Formula; Symmetry; Case; Functional; Remark; Result
Sn2HfTiO6; No. 38; -; DFT-PBEsol; -; hole conductivity effective mass (directional harmonic mean) 0.478 mₑ
GaAl2P3; No. 119; -; DFT-r2SCAN; -; "hole conductivity effective mass (directional harmonic mean) 0.318 mₑ; Voigt–Reuss–Hill shear modulus 52.00 GPa; E_Hill 130.8 GPa; elastic modulus C11 171.2 GPa; elastic modulus C12 32.71 GPa"
MgCdSnGeO6; No. 146; under biaxial strain of +3% in the (0001) plane; optB88-vdW; -; hole conductivity effective mass (directional harmonic mean) 2.164 mₑ
ordered Ge0.1875Si0.8125; No. 8; (001)-plane biaxial strain: +1.6%, cell clamped out of plane; GLLB-SC; -; hole conductivity effective mass (directional harmonic mean) 0.206 mₑ
Na3ClI2; P-3m1; -; DFT-r2SCAN; -; hole conductivity effective mass (directional harmonic mean) 0.931 mₑ
Pb2HgGa2O6; No. 166; -; PBE+D3; doubtful; hole conductivity effective mass (directional harmonic mean) 2.007 mₑ
fluorite ZrO2; -; -; DFT (LDA); -; hole conductivity effective mass (directional harmonic mean) 0.699 mₑ
B2Te5; No. 87; -; DFT-PBE; -; hole conductivity effective mass (directional harmonic mean) 0.303 mₑ
rock-salt KCl; Fm-3m; -; DFT (LDA); -; hole conductivity effective mass (directional harmonic mean) 1.345 mₑ
Cd3SeTe2; No. 119; ε = -3.6% along [100], all other strain components zero; DFT-PBE; -; "hole conductivity effective mass (directional harmonic mean) 0.121 mₑ; ΔE vs. the undeformed cell 8.850 meV/atom; uniaxial stress (tension positive) -2.342 GPa"
KAlTi2O6; No. 123; -; DFT-r2SCAN; doubtful; hole conductivity effective mass (directional harmonic mean) 1.605 mₑ
GeC3O8; No. 5; -; DFT-PBEsol; -; hole conductivity effective mass (directional harmonic mean) 2.082 mₑ
In4TeSeS2; No. 156; -; DFT (LDA); doubtful: the gap is so narrow that the bands may be inverted; hole conductivity effective mass (directional harmonic mean) 0.134 mₑ
HgCdC2O6; No. 148; under biaxial strain of +4.5% in the (0001) plane; DFT-PBE; -; "hole conductivity effective mass (directional harmonic mean) 1.827 mₑ; average in-plane stress (tensile positive) 5.820 GPa"
Pb2HfSnO6; I4mm; at 6 GPa; mBJ; -; hole conductivity effective mass (directional harmonic mean) 0.729 mₑ
PbSnHfTiO6; No. 216; -; DFT-PBE; -; hole conductivity effective mass (directional harmonic mean) 0.411 mₑ
AuCu2I3; No. 156; -1.2% axial strain in the [11-20] direction; PBE+D3(BJ); doubtful: the differences between the cells may be largely numerical noise or rounding; hole conductivity effective mass (directional harmonic mean) 0.359 mₑ
Al2O3; R3m; -; DFT-PBE; -; hole conductivity effective mass (directional harmonic mean) 0.778 mₑ
ZnCdGa4Se8; No. 5; -; DFT-PBEsol; doubtful; hole conductivity effective mass (directional harmonic mean) 0.636 mₑ
WMoS2Se2; Pm; -; DFT (LDA); -; hole conductivity effective mass (directional harmonic mean) 0.756 mₑ
In2Ge2O5; No. 164; -; DFT-r2SCAN; -; hole conductivity effective mass (directional harmonic mean) 1.209 mₑ
Na2PtO6; No. 148; pressurized to 3 GPa; DFT-PBEsol; doubtful; hole conductivity effective mass (directional harmonic mean) 2.312 mₑ
LuCu2InO4; No. 164; -; DFT-PBEsol; doubtful; hole conductivity effective mass (directional harmonic mean) 1.264 mₑ
h-BN; -; +1.5% axial strain in the [0001] direction; DFT (LDA); doubtful; hole conductivity effective mass (directional harmonic mean) 1.099 mₑ